Calculated properties

Calculations on an O vacancy near the interface of GeO2 on Ge(001) (model 2) (1.5 Å into the Ge from interface 1, total charge 0, reaction: Ge-Ge + H2O → Ge-OH + H-Ge) with r2SCAN meta-GGA (remark: one path at one site in one model; the products have a lower arrangement; not checked against measurements) yield an energy of the final state relative to the neutral site alone and H2O in the gas of 1.00 eV.